First-principles data

r²SCAN ΔSCF run on amorphous In-Zn oxide (In:Zn = 5:1), O atom (of a hydroxyl; neighbours In at 2.24 Å (which has 6 O), In at 2.30 Å (6 O), In at 2.32 Å (5 O); H at 0.973 Å; 0.97 Å from the defect) at interstitial H (charge -1; as a hydroxyl; nearest metals In at 2.6 Å, In at 3.0 Å, In at 3.0 Å, In at 3.3 Å and In at 3.3 Å) (remark: a learned potential made the glass; the structure isn't a minimum in HSE06; it may ionize in a larger cell; metals trap two of the electrons, and in HSE06 such forms are almost never as stable as charge +1; includes a lasting rearrangement of the glass; without the cell's charged background, about 0.2 eV higher per unit of positive charge) finished: O 1s binding energy relative to the average for oxygen in the defect-free film = 1.89 eV
r2SCAN run on OsSi [Pm-3m], suspended (110)-oriented film, 1.46 nm in thickness,, 7-layer slab at 300 K, current in the [001] direction (remark: not checked against measurements) finished: ballistic conductance per unit width G/W = 11.9 G₀/nm, conductance per unit cross-section in the ballistic limit = 0.632 ×10¹⁵ S/m², (G_bal/A)/(G_bal/A)_bulk = 1.46, conductivity ratio σ/σ_bulk assuming equal, constant relaxation times = 0.862
PBEsol on HSE06 geometries run on baddeleyite-type HfO2, scandium on the hafnium site next to aluminum on the hafnium site, charge -1, spin 1/2, about C1 symmetry, nucleus: O with 1 Al at 1.87 Å, 1 Hf at 2.12 Å and 1 Sc at 2.76 Å, with the most spin (remark: this charge is never the stable one) finished: isotropic part of the ¹⁷O hyperfine tensor = -33.4 MHz, anisotropic part b of the ¹⁷O hyperfine interaction (A∥ = a_iso + 2b) = -81.5 MHz, nuclear quadrupole coupling constant of ¹⁷O = -8.49 MHz, spin-up minus spin-down electron count in the atom's Voronoi cell = 0.536 electrons
HISS run on near-interface C vacancy at nitrided SiO2 on the polar faces of 4H-SiC, 0.8 Å into the 4H-SiC from interface 2, the C face, (000-1), of 4H-SiC against nitrided SiO2, at a site bonded to 1 O + 3 Si (remark: one site in one model; the defect moves or rebonds away from this site; the same calculation in HSE06 missed its lab check) finished: Hubbard U of the defect level, U_eff, with q = +1 as the middle charge state = -0.29 eV
PBEsol ΔSCF on r²SCAN+rVV10 geometries run on clean Si0.5Ge0.5(100)-p(2×2) with buckled dimers, O atom (in CO; bonded to C) of reacted Mo(CO)6 (split into C5MoO5 (on Ge and Si) and CO (on Si)), adsorption density 0.82 nm⁻² (remark: not checked against measurements; one random arrangement of the alloy; other products may be lower; less sure, as electrons probably drifted into a level that the hole pulls down) finished: core-level O 1s binding-energy shift relative to O bonded to C in gaseous hexacarbonylmolybdenum = -1.69 eV
r²SCAN+rVV10 run on cadmoselite (CdSe), palladium on the cadmium site (remark: this charge state isn't settled) finished: Bader charge of the Pd atom in charge state +1 = 0.37 e
G0W0@ωB97X-D3(BJ)//ωB97X-D3(BJ) run on gaseous BaS, name: barium monosulfide finished: binding energy of the occupied level numbered 1 from the HOMO, degenerate sets counted once = 5.9 eV
r²SCAN molecular dynamics run on initially adsorbate-free W(110) slab with O added at an areal density of 3.5 nm⁻², recoil ejection of WO from the surface, outward-normal kick to the whole WO group incl. shared ligands, 10 W-W and 2 O-W bonds to the surface, W 1.15 Å below the highest atom, 0.85 nm² cell, 0 K, single trajectory at 11.77 eV recoil, departing fragment = kicked atoms plus ligands still attached, minus any that broke away finished: sphere-projected magnetic moment of the leaving fragment at 195.16 fs = 4.37 μB, sphere-projected magnetic moment of the leaving fragment at 267.15 fs = 4.50 μB, sphere-projected magnetic moment of the leaving fragment at 363.15 fs = 4.54 μB
HSE06 on r²SCAN geometries run on a-InGaZnO4 model prepared by cooling at 270 K/ps, O atom (bonded to 1 In, 1 Ga and 2 Zn; 2.89 Å from the defect) at an O vacancy (charge +2; the missing O was bonded to 1 In, 1 Ga and 1 Zn; nearest metals Zn at 1.9 Å, In at 2.2 Å, Zn at 2.5 Å, Ga at 3.1 Å and Zn at 3.4 Å) (remark: such values missed their lab check; a learned potential made the glass; includes a lasting rearrangement of the glass) finished: ¹⁷O quadrupolar coupling constant C_Q = 3.16 MHz
r2SCAN run on antipolar orthorhombic (Pbca) ZrO2, clamped to the polar phase's (011) plane at +2% biaxial strain, in its own lowest orientation (remark: not checked against measurements) finished: shortest lattice parameter of the pseudocubic cell = 5.046 Å, middle pseudocubic lattice parameter = 5.117 Å, max(a_pc, b_pc, c_pc) = 5.392 Å
LAK on r²SCAN geometries run on a-In-Zn-O (cation ratio In:Zn = 1:2), O atom (bonded to 3 In and 2 Zn at 2.02 to 2.42 Å), defect-free, melt-quenched sample 4 (remark: such values missed their lab check; a learned potential made the glass) finished: ¹⁷O quadrupolar coupling constant C_Q = -2.39 MHz
r²SCAN+rVV10 run on porous organosilicate glass (SiCOH) with two methyl groups to three Si (modelled as Si27C18O45H54), reaction Si-CH3 + HBr → Si-Br + CH4 of one molecule with one Si-CH3 bond, at one 1.84 Å bond picked as typical, with the attacked Si bonded to 3 O and 1 C, and the leaving C to 3 H and 1 Si at angles of 110°, 111° and 111° to the bond, at the transition state (remark: the glass is a bond-switching model) finished: net Bader charge of the silicon atom under attack = 3.16 e, Bader effective charge of the departing C atom = -0.41 e, net Bader charge on the reacting molecule's Br = -0.68 e, net atomic charge of the transferred H from Bader analysis = -0.01 e
PBEsol run on interstitially O-doped Σ17 (1 -5 5)/(-7 -1 1) asymmetric GB (61.9°) in CoSi2 (C1, fluorite), rank 41 among 77 sites, lowest MLIP energy first, solute density 0.99 nm⁻² (remark: not checked against measurements; may depend on the cell's size) finished: segregation energy relative to the most stable site in bulk CoSi2 (negative if bound) = 0.25 eV
DD-r²SCAN run on rutile GeO2, iridium on the germanium site, μ_tot(q = +1) = 2 μB, μ_tot(q = 0) = 1 μB (remark: such values missed their lab check) finished: vertical emission energy for radiative capture of an electron by the defect in charge state +1 = 2.30 eV, E_abs for electron photoemission to the conduction band from q = 0 (vertical) = 3.83 eV, vertical emission energy for radiative hole capture at charge state 0 = 1.17 eV, vertical optical ionization energy, hole to the valence band, initial charge state +1 = 2.70 eV
r²SCAN-D4//ωB97X-D3(BJ) run on gas-phase abstraction Rh(MeCp)(chd) + Br → Rh(cyclo[C(CH2)CHCHCHCH])(chd) + HBr, chd: 1,3-cyclohexadiene (remark: the same calculation in ωB97M-V missed its lab check on transition metals' reaction enthalpies) finished: ΔH_r(T = 298 K) = -5.2 kJ/mol
PBE0-D3(BJ)/SMD//B3LYP-D4 run on the aqueous cleavage of the Si-Si bond of Si(OH)3-SiH2PH2 (a cluster model of phosphorus-doped silicon) by HF2⁻, 3 further explicit waters, etchant at 1 mol/L, associative path (remark: this method missed its lab check) finished: maximum Gibbs energy rise from the reactants or any minimum to a later transition state at 25 °C = 58.3 kJ/mol, lg(k/s⁻¹) per bond from Eyring theory at 25 °C and c(etchant) = 1 mol/L = 2.6